Simulation summary

Compound  Space group  System  Theory  Remark  Result
(0001)-oriented α-Al2O3 with a hydroxylated surface, 15.3 bridge-bonded OH per nm²  -  reaction O-H* + Al(OiPr)3 → O-Al(OiPr)2* + iPrOH (first ligand exchange), 1.37 nm² cell  rev-vdW-DF2//r2SCAN+rVV10  r2SCAN+rVV10 missed its lab check on barriers  activation energy from the adsorbed state 0.29 eV; ΔETS with reactants at infinite separation as reference -2.47 eV
amorphous SiO2 surface with an OH density of 4.1 nm⁻²  -  reaction O-H* + SiCl4 → O-SiCl3* + HCl, 1.45 nm² cell  r2SCAN+rVV10  one patch of a glass that a learned potential made; the slab has a lower form  atoms-in-molecules (AIM) charge of the reacting Si atom at the transition state 3.02 e; atoms-in-molecules (AIM) charge of the reacting Cl atom at the transition state -0.75 e
diamond cubic silicon  -  substitutional molybdenum impurity (Mo_Si), neutral, 2 unpaired electrons  PBEsol (partly with r2SCAN force constants) + T-matrix and Boltzmann transport  the same calculation in r2SCAN missed its lab check; leaves out scattering by the defect's spin or reorientation; from a small supercell, whose images affect the defect strongly  lattice thermal conductivity at 300 K for a defect concentration of 1 × 10¹⁷ cm⁻³ 131 W/m-K; κL at 300 K with 1 × 10¹⁸ defects/cm³ 126 W/m-K; phonon thermal conductivity at 300 K and a defect density of 1 × 10¹⁹ cm⁻³ 104 W/m-K; κ_latt(300 K) at a defect concentration of 1×10²⁰ cm⁻³ 58.0 W/m-K
CH2CHCH2* + O* → CH2CHCH* + OH* step on the (111) surface of Ni  -  -  RPBE//rev-vdW-DF2  not checked against measurements  ΔE_rxn (species adsorbed separately) 0.25 eV
decomposition of the BN adsorbate to B and N adatoms on ruthenium (0001)  -  -  harmonic transition-state theory on optB88-vdW//rev-vdW-DF2  the same calculation in rev-vdW-DF2 missed its lab check on barriers  log10 k_fwd (s⁻¹) at 200 °C 1.7; log10 k_fwd (s⁻¹) at 300 °C 3.7; log10 k_fwd (s⁻¹) at 400 °C 5.0; log10 of the backward rate constant in site⁻¹ s⁻¹ at 300 °C and unit coverages 0.8
amorphous phase of InGaZnO4 (270 K/ps quench)  -  O atom (bonded to 1 In and 2 Ga; 3.46 Å from the defect) at interstitial H (charge +1; as a hydroxyl; nearest metals Ga at 2.3 Å, Ga at 2.5 Å, In at 3.2 Å, Ga at 3.4 Å and In at 3.5 Å)  DFT-r2SCAN  not checked against measurements; a learned potential made the glass; includes a lasting rearrangement of the glass; without the cell's charged background, about 0.2 eV higher per unit of positive charge; with the core hole its sign may differ  initial-state O 1s core-level binding energy shift relative to the O average in the defect-free film 0.27 eV; O 1s binding energy shift in the initial-state approximation, relative to the same atom without the defect 0.38 eV
chlorine substituting for oxygen in amorphous indium gallium zinc oxide (In:Ga:Zn = 2:2:1)  -  at an O site originally bonded to Zn at 1.91 Å, In at 2.14 Å, In at 2.18 Å, In at 2.25 Å  DFT-HSE06  a learned potential made the glass; not checked against measurements; one site in one model  trap depth Ec − Et (+/−) -0.74 eV
diamond (carbon)  -  substitutional nitrogen impurity (N_C), in its lowest form at each charge  DFT-HSE06  -  V_rel (q = 0) 1.5 Å3; slope of the defect formation energy versus biaxial strain in the (001) plane (tensile positive) for charge state 0 -78 meV/%; strain sensitivity of the defect formation energy under [110] uniaxial tensile stress, signed minimum over orientations (q = 0) -119 meV/%; highest slope of formation energy vs. tensile strain among defect orientations, uniaxial stress along [110], charge 0 41 meV/%
Si-terminated C49-TiSi2(021) slab (cell edges a < c < b) with adsorbed SiBr2I  -  -  rev-vdW-DF2  the surface itself rearranges; a bond is so stretched that an adsorbate may be little more than its pieces; some starts fell apart, so it may be short-lived  adsorbate net charge from Bader charge analysis -0.87 e; Δφ on adsorption at 1.36 nm² per adsorbate -0.24 eV; highest-frequency harmonic mode of the adsorbate 413 cm^-1
amorphous HfO2 surface with an OH density of 6.7 nm⁻²  -  reaction BuSH → SBu* + H* (by S-H scission; BuSH = butanethiol), 1.19 nm² cell, gas at 10 Pa  transition-state theory on ωB97M-V//r2SCAN+rVV10  r2SCAN+rVV10 missed its lab check on sticking probabilities; one patch of a glass that a learned potential made; with estimated vibrations  base-10 logarithm of the unimolecular rate constant from the adsorbed state in s⁻¹ at 250 °C 9.2
amorphous SiO_x network with stoichiometry x = 1.75 (represented by Si40O70)  -  one H2O molecule, at one cell's lowest site, centred 2.84 Å from the nearest atom of the undisturbed glass, closest contact H to O 2.13 Å  r2SCAN+rVV10  not checked against measurements; the glass is a bond-switching model  E_sol (vs. free gas, < 0 if bound) -0.52 eV; change in zero-point energy on dissolution 0.09 eV
amorphous indium-gallium oxide (1:1 In:Ga)  -  O atom (bonded to 2 In and 1 Ga at 1.83 to 2.12 Å) (the higher in coupling of 2 such), defect-free, quenched sample 4  LAK on r2SCAN geometries  such values missed their lab check; a learned potential made the glass  ¹⁷O C_Q 4.63 MHz
Co  Fm-3m  free-standing 0.49 nm thick (110) film, 4 atomic layers, 300 K, current along [001]  r2SCAN on rescaled PBEsol geometries  not checked against measurements  ballistic-limit G/W (chemical potential shift Δμ = -0.2 eV) 8.05 G₀/nm; ballistic-limit G/W (chemical potential shift Δμ = -0.1 eV) 8.45 G₀/nm; ballistic-limit G/W (chemical potential shift Δμ = +0.1 eV) 8.24 G₀/nm; ballistic-limit G/W (chemical potential shift Δμ = +0.2 eV) 8.87 G₀/nm
SiCl4 on Ir(111)  -  -  rev-vdW-DF2  this method missed its lab check  adsorption energy (negative values indicate binding) -0.47 eV; reaction energy to form it from the gases HCl, SiH4 and H2 -3.63 eV
bare TiN(100)  -  ordered monolayer of the thiol C18H38S (R-SH → RS* + ½ H2, R = octadecyl), 3.74 molecules per nm², 1 per cell  optB88-vdW on rev-vdW-DF2 geometries  not checked against measurements  average reaction energy per adsorbate (uncoated surface and gas as reference, negative = favourable) -3.27 eV
gas-phase dissociation SiMe2(CF3) → SiMe2 + CF3  -  -  PBE0-D3(BJ)//ωB97X-D3(BJ)  not checked against measurements  D_0 2.75 eV
the aqueous equilibrium [FeF(H2O)5]⁺ ⇌ [FeF(OH)(H2O)4] + H⁺  -  -  ωB97M-V/C-PCM//B3LYP-D4 with no outer waters and a literature proton hydration energy  the same calculation in ωB97M-V/SMD missed its lab check  pKa (25 °C) 8.9
polar orthorhombic Hf0.5Zr0.5O2 whose cation sites are 3.12% La and 3.12% Y, with 1.56% of the O sites vacant to compensate  -  stress-free, one quasi-random Hf15Zr15LaYO63 cell, lowest unconstrained path found for polarization reversal in 32 formula units  HSE06 on r2SCAN+rVV10 geometries  -  calculated Eg (at the transition state) 5.5 eV
amorphous MoO3 slab with a surface OH density of 4.1 per nm², modeling the native oxide on molybdenum  -  tetrakis(dimethylamido)hafnium adsorbed on a full inhibitor layer of (dimethylamino)trimethylsilane (bound by SiMe3(NMe2) + H* → SiC3H9* + C2H7N; 2.7 per nm²), 1.46 nm² cell, gas at 10 Pa  transition-state theory on optB88-vdW//r2SCAN+rVV10  not checked against measurements; one patch of a glass that a learned potential made; with estimated vibrations  log10 of the equilibrium fractional coverage of the molecular (non-dissociated) precursor state at 250 °C, ignoring its reactions -5.7
amorphous In-Ga-Zn-O (In:Ga:Zn = 1:1:2)  -  O atom (bonded to 4 Zn; 3.18 Å from the defect) at an O vacancy (charge 0; the missing O was bonded to 2 Ga and 1 Zn; nearest metals Ga at 1.6 Å, Ga at 1.6 Å, Zn at 2.4 Å, Zn at 3.2 Å and Zn at 3.6 Å)  HSE06 on r2SCAN geometries  such values missed their lab check; a learned potential made the glass  ¹⁷O C_Q -2.75 MHz
CsCl-type ruthenium aluminide  -  r2SCAN structure  r2SCAN + Boltzmann transport with a constant mean free path  this method missed its lab check  initial slope dρ_H/dB of the ordinary Hall resistivity at 295 K (negative if electron-like) 1.40 ×10⁻¹⁰ m³/C
4H-silicon carbide  P6_3mc  carbon–silicon divacancy (V_C–V_Si), 4H polytype, charge -1, spin 1/2, on the quasi-cubic site of C and the quasi-cubic site of Si, about Cs symmetry, nucleus: Si with 4 C at 1.78 to 1.91 Å, 3.69 Å from the atom with the most spin, mean of 2 alike  DFT-HSE06  the isotropic part lacks core polarization  smallest-magnitude principal value of the ²⁹Si hyperfine tensor 4.43 MHz; intermediate-magnitude principal value of the ²⁹Si hyperfine tensor 5.14 MHz; ²⁹Si A-tensor eigenvalue of greatest magnitude 5.32 MHz
gas-phase reaction SnH3Br → SnH2Br + H  -  -  a collision-limit estimate on r2SCAN-D4//PBE0-D3(BJ)  not checked against measurements  upper limit of log10 k∞ (k∞ in s⁻¹) at 200 °C -15.5; upper limit of log10 k∞ (k∞ in s⁻¹) at 300 °C -9.8; upper limit of log10 k∞ (k∞ in s⁻¹) at 400 °C -5.8
amorphous In-Ga-Zn-O (In:Ga:Zn = 1:4:1)  -  In atom (bonded to 6 O at 2.10 to 2.50 Å), defect-free, quenched sample 1  LAK on r2SCAN geometries  such values missed their lab check, which had only other elements; a learned potential made the glass  C_Q(¹¹⁵In) -240 MHz